Computed values

r2SCAN predicts that the (101̄1) face of K₄Ru(NO₂)₆ (potassium hexanitroruthenate(II)) (space group R3̄, No. 148) (O-terminated, with KO beneath) has a surface energy of 0.18 J/m2. r²SCAN+U predicts that the (0 1 0) face of VMgO₃ (space group Cmcm, No. 63) (O-terminated, with MgV beneath) has a surface energy of 0.88 J/m2.